We ran MS-B86bl on VTe2 (space group P63mc) and found that its magnetization M is 0.44 μB per atom.

Experiment gives unstrained MnFeCoNi (fcc, Fm-3m) a saturation moment per atom of 0.19 μB (as-cast, not at 0 K). We ran optPBE-vdW on MnFeCoNi (space group R3m) (+3% biaxial strain in the (0001) plane) and found that its magnetization M is 0.91 μB per atom.

When Cu₄Fe₃ (space group R3, rhombohedral) is calculated with PBEsol, the magnetization M is 1.00 μB per atom.

We ran PBEsol on Ag₂MgMnO₄ (space group P2/m, monoclinic) (-0.75% isotropic strain within the (001) plane) and found that its magnetization M is 0.38 μB per atom.

When Co₃Ni₄Pd (space group P2/m, monoclinic) is calculated with PBEsol, the magnetization M is 1.01 μB per atom.

We ran HSE06 on ErPt3 (space group Pm-3m) and found that its magnetization M is 0.79 μB per atom.

We ran r2SCAN on Bi₂F₈Fe (space group C2/m, monoclinic) and found that its magnetization M is 0.36 μB per atom.

When dimanganese nitride (space group Pnnm, orthorhombic) (+1% isotropic strain within the (001) plane) is calculated with PBEsol, the magnetization M is 1.23 μB per atom.

When Fe₃Ta₂Zr (space group P4/mmm, tetragonal) is calculated with SCAN, the magnetization M is 0.38 μB per atom.

We ran LDA on YMnC2 (space group Cmcm) (spins up-down-up-down) and found that its magnetization M is 0.00 μB per atom.

We ran r2SCAN on CoNiPd₄Sn₂ (space group Amm2, orthorhombic) (same cell size and shape as AuPd₄NiSn₂) and found that its magnetization M is 0.24 μB per atom.

When Br₂Cl₄K₂Mn (space group I4/mmm, tetragonal) (ε_[001] = -1.2%, uniaxial) is calculated with WC, the magnetization M is 0.33 μB per atom.

When CaV7O12 (space group Im-3) is calculated with PBEsol, the magnetization M is 0.65 μB per atom.

We ran LDA+U on EuIn₂Ni₂ (space group C2/m, monoclinic) and found that its magnetization M is 1.42 μB per atom.

We ran LDA on MnS₂Zn (space group P3m1, trigonal) (opposite spins on successive (101̄0) layers) and found that its magnetization M is 0.00 μB per atom.

When Ni₃Pu (space group R3̄m, rhombohedral) is calculated with N12, the magnetization M is 1.19 μB per atom.